r2SCAN+rVV10 gives a surface O atom (bonded to 2 La, and to C of the adsorbate; accepting an H bond from O; level with the adsorbate-free surface's top heavy atom) beside intact adsorbed hexafluoroacetylacetone (enol) on La2O3(0001) (hexagonal, hydroxylated, 10.0 OH/nm²) (coverage 0.83 per nm²) (remark: one of several forms of this termination; the surface is metastable, as it has a lower form; a bond of the surface opens) a minimum bond distance r_min(O–La) of 2.59 Å, a distance from O to its farthest bonded La neighbor of 2.64 Å, an O–C bond length to the adsorbate of 1.38 Å and a H···A distance as acceptor A in O–H···A of 1.66 Å.